First-principles data

- baddeleyite-type hafnia, interstitial B atom, charge -2, spin 1/2, about C1 symmetry, nucleus: O with 1 B at 1.48 Å and 3 Hf at 2.08 to 2.24 Å, 1.48 Å from the atom with the most spin: HSE06 (remark: this charge is never the stable one) spin-up minus spin-down p occupation in the atom's PAW sphere 0.057 electrons
- β-Ga2O3 [C2/m], Al on Ga's site next to a vacancy of Ga, charge -1, spin 1, on the Ga site with 4 O at a mean 1.84 Å and the Ga site with 4 O at a mean 1.84 Å, about C2h symmetry, nucleus: O with 4 Ga at 1.88 to 2.10 Å, 2.73 Å from the atom with the most spin, mean of 4 alike: HSE06 spin-up minus spin-down p occupation in the atom's PAW sphere 0.022 electrons
- alpha-Al2O3 [R-3c], Mg on Al's site, charge +1, spin 1, about C1 symmetry, nucleus: O with 3 Al at 1.87 to 2.05 Å and 1 Mg at 2.36 Å, with the most spin: HSE06 spin-up minus spin-down p occupation in the atom's PAW sphere 0.598 electrons
- α-quartz silicon dioxide [P3221], vacancy on the O sublattice paired with a substitutional Mg impurity at the Si site, charge +1, spin 1/2, about C1 symmetry, nucleus: O with 1 Si at 1.57 Å and 1 Mg at 1.80 Å, 2.82 Å from the atom with the most spin: HSE06 (remark: HSE06, which gave the structure, may spread the hole too far) spin-up minus spin-down p occupation in the atom's PAW sphere 0.045 electrons